Calculated properties

## HfTiCu2Ge2 [No. 65]
r2SCAN results
remark: doubtful: it includes the strain energy of another functional's geometry
E − E(I4mm ordering): 0.903 meV per atom

## Pb2ZrSnO6 [No. 99], P4mm order with 33% unlike pairs
PET-OMat-S (machine-learned potential) results
E − E(I4mm ordering): 9.640 meV per atom

## BaCaHf2O6 [P4mm], P4mm order with 33% unlike pairs
r2SCAN results
remark: doubtful: it includes the strain energy of another functional's geometry
E − E(I4mm ordering): 7.253 meV per atom

## BST50 [No. 123], P4/mmm order with 33% unlike pairs
PET-OMat-S (machine-learned potential) results
remark: doubtful: the cells may differ in a second way, such as a distortion that only some of them made, so their differences needn't come from the stated change
E − E(I4mm ordering): -1.311 meV per atom

## YSc2In2N5 [No. 65]
r²SCAN+rVV10 results
remark: doubtful: it includes the strain energy of another functional's geometry
E − E(I4mm ordering): 3.265 meV per atom

## LaGdCuO4 [No. 63]
r2SCAN results
remark: doubtful: it includes the strain energy of another functional's geometry
E − E(I4mm ordering): 4.778 meV per atom

## Pb2HfSnO6 [No. 99], P4mm order with 67% unlike pairs
rev-vdW-DF2 results
E − E(I4mm ordering): 7.407 meV per atom

## Pb2ZrTiO6 [P4mm], P4mm order with 33% unlike pairs
PET-OMAD-S (machine-learned potential) results
remark: doubtful: it relaxed to a cell whose proportions differ from the given one's by over 8%
E − E(I4mm ordering): 6.149 meV per atom